DFT results

GGA-PBEsol run on HfTi2Si2 (P4/mbm), neutral Hf-on-Ti antisite, 30-atom cell, from the pure elements finished: formation energy = 0.08 eV
r²SCAN+rVV10 run on InRhBr6 (C2), sheet, 1 layer finished: E_vac − E_VBM = 6.90 eV
GGA-PBEsol run on GeV6W (Pm-3, No. 200), neutral W monovacancy, 32-atom cell finished: electronic density of states near the Fermi level (within about 0.4 eV) = 1.041 states/eV per atom
PET-OMAD-S+D3(BJ) (machine-learned potential) run on Sn2BiSbSe5 (Cm) finished: bulk modulus K = 44 GPa
HSE06 hybrid DFT run on D022 Al3Ti, substitutional Sc on the Al site (site 1 of 2), 1 in 27 finished: electronic density of states near the Fermi level (within about 0.4 eV) = 0.389 states/eV per atom
r²SCAN+rVV10 run on W2TiMoTe8 (Pmm2), neutral Te vacancy (next to 2 Mo and 1 W), 24-atom cell, from the pure elements finished: formation energy = 3.27 eV
DFT-LDA run on RbVBr3 (P63/mmc), neutral Rb vacancy, 30-atom cell, from the pure elements finished: formation energy = 2.18 eV
GGA-PBEsol run on Ge5S2SeTe2 (Cm, No. 8), (010) surface, 7.9 Å film finished: theoretical VBM–CBM gap = 0.45 eV
r2SCAN meta-GGA run on W2AlInO8 (P-3m1) finished: me* = 1.89 m0
vdW-DF-cx run on Ir4Ta3W (Pmmm, No. 47), substitutional Ag on the Ir site (next to 4 Ir and 8 Ta), 1 in 16 (remark: doubtful: it includes the strain energy of another functional's geometry) finished: substitution energy = 1.91 eV
rev-vdW-DF2 run on CaSn2S3 (I4/mmm), (110) surface, 8.6 Å film finished: E_vac − E_VBM = 4.16 eV
r2SCAN meta-GGA run on rhombohedral Al8Mn5, substitutional Ti on the Al site (next to 8 Al and 3 Mn), 1 in 16 (remark: doubtful: the cells may be in different spin or electronic states, so their differences needn't come from the stated change) finished: electronic density of states near the Fermi level (within about 0.4 eV) = 0.548 states/eV per atom, spin polarization P close to the Fermi level = -25.06 %, total spin magnetic moment of the cell = 20.39 Bohr magnetons, maximum local spin moment = 3.524 Bohr magnetons
HSE06 hybrid DFT run on GaAlSe3, Ge substituting for Ga in a sheet, 1 in 6 (remark: doubtful) finished: E_vac − E_CBM = 4.67 eV
GGA-PBEsol run on AgS2Y (P3m1, No. 156), (11-20) surface, 6.0 Å film finished: E_vac − E_CBM = 3.36 eV
HSE12s run on YRh2PdGa4 (R-3m) finished: electronic density of states near the Fermi level (within about 0.2 eV) = 0.361 states/eV per atom
TM run on CaPdY2 (P4/mmm, No. 123), (110) surface, 7.5 Å film finished: electronic density of states near the Fermi level (within about 0.2 eV) = 1.008 states/eV per atom
GGA-PBEsol run on AlMoRu2 (P4/mmm, No. 123), (110) surface, 6.3 Å film finished: γ_surf = 2.74 J/m^2
GGA-PBEsol run on Ca3Sn (P63/m), (0001) surface, 11.0 Å film finished: γ_surf = 0.72 J/m^2
r2SCAN meta-GGA run on Mo2S4V (P-1, No. 2), substitutional W on the Mo site, 1 in 8 finished: total spin magnetic moment of the cell = 0.005 Bohr magnetons
r2SCAN meta-GGA run on AlMgNbRu (F-43m, No. 216), (110) surface, 8.8 Å film finished: mean nearest-neighbour distance = 2.602 Å, slab thickness d between the centres of the outermost atoms = 8.268 Å, minimum atomic pair distance r_min = 2.517 Å
r2SCAN meta-GGA run on TaWSe2Te2 (P3m1) finished: electronic density of states near the Fermi level (within about 0.4 eV) = 0.391 states/eV per atom
r2SCAN meta-GGA run on CaSn2Te3, (001)-cut slab, about 13 Å thick ({110} on the underlying cubic axes), with Se for the outermost Te finished: theoretical min. direct gap = 0.942 eV
r2SCAN meta-GGA run on Mg2SiO4 (Fddd), In substituting for Si, 1 in 4 finished: lattice constant a = 5.973 Å, b lattice parameter = 9.583 Å, c = 10.76 Å, average distance from the dopant site to its 4 nearest neighbors = 2.009 Å, relative change in volume per atom = 5.618 %
r2SCAN meta-GGA run on Au4Sn3Sb (Pmm2) (remark: doubtful: the k-mesh, or the interpolation on it, may be too coarse) finished: lattice constant a = 4.012 Å, b lattice parameter = 4.077 Å, c = 10.89 Å